First-principles data

Formula	Symmetry	Theory	Remark	Result
CdSb₂S₄	No. 166	r2SCAN	-	electronic contribution to the dielectric constant 12.37
Sc₂Se₃	No. 12	r2SCAN	-	net magnetization 0.0 μ_B/atom
BaGeI4	P2/c	r²SCAN+rVV10	-	average volume per atom 41 Å³/atom
Sr₃SnCl₈	No. 139	r²SCAN+rVV10	-	calculated bandgap energy 4.0 eV
K2LiGaF6	P4/mmm	r2SCAN	-	electronic contribution to the dielectric constant 2.10; lowest Γ-point optical vibrational wavenumber 84 cm⁻¹; frequency of the highest optical mode at the Γ point (LO–TO splitting included) 587 cm⁻¹; mean wavenumber of the polar vibrational modes 118 cm⁻¹
KAuBr₂	No. 121	r²SCAN+rVV10	-	volumetric mass density 5.29 g cm⁻³; signed distance to the hull of all other phases (positive above) 53 meV atom⁻¹; cohesive energy 2.95 eV/atom
LiGaRh₄O₈	No. 216	r2SCAN	-	E_f -1.3 eV/atom
LaRh3C	Pm-3m	r2SCAN	-	electrical resistivity at 300 K 31 micro-ohm cm
LuPd₂CdSb₂	No. 115	r2SCAN	-	net magnetization 0.0 μ_B/atom
MgZr2N3	C2/c	r2SCAN	-	net magnetization 0.0 μ_B/atom
NaPo6Te2	R-3	r2SCAN	-	E_f -0.1 eV/atom
Hf2TaTe2	I4/mmm	r²SCAN+rVV10	-	average volume per atom 24 Å³/atom
Na4WO5	P-1	r²SCAN+U	-	volumetric mass density 4.97 g cm⁻³; signed distance to the hull of all other phases (positive above) -136 meV atom⁻¹
AuSbTe	No. 29	r2SCAN	-	volumetric mass density 8.31 g cm⁻³; signed distance to the hull of all other phases (positive above) 34 meV atom⁻¹; cohesive energy 2.85 eV/atom
TlCu₄Se₃	No. 123	r2SCAN	-	E_f -0.2 eV/atom
CeRuSi₃	No. 107	r2SCAN	the magnetic order is undecided	largest local moment 0.69 Bohr magnetons; magnetic polarization J 0.09 T; magnitude of the spin polarisation P at the Fermi energy 57 %; energetic preference for ferromagnetism over the lowest-lying alternative ordering 3 meV per magnetic atom